Simulation summary

| Crystal | Space group | Functional | Result |
|---|---|---|---|
| Ce<sub>2</sub>PRh<sub>6</sub> | Fm-3m, no. 225 | DFT (r2SCAN) | real part of the dielectric function at 633 nm 15; absorptive part ε<sub>2</sub> of the complex permittivity for 633 nm light 21 |
| AlInS<sub>3</sub> | Cmc2<sub>1</sub>, no. 36 | r2SCAN+rVV10 | B/G 2.09; longitudinal acoustic velocity 4.28 km/s; transverse sound velocity 2.31 km/s; average sound velocity 2.58 km/s; characteristic Debye temperature Θ 273 K; glass limit of κ<sub>lat</sub> 0.63 W/mK |